Simulation summary

According to DFT-HSE06, interstitial H near the interface of SiO2 on relaxed Si0.5Ge0.5(001) (1.0 Å into the amorphous SiO2 from interface 2, bonded to 1 Ge + 1 Si at charge +1, bonded to 1 Si at charge -1) (remark: one site in one model; a metastable level; this method missed its lab check) has a trap energy E<sub>T</sub> − E<sub>v</sub> in Si<sub>0.5</sub>Ge<sub>0.5</sub> band-edge reference, vertical transition -1 → 0 of 0.17 eV, a Franck-Condon relaxation energy in charge state 0 after the vertical transition from -1 of 0.40 eV and a configuration coordinate displacement ΔQ for the 0/-1 transition of 4.3 amu^½ Å.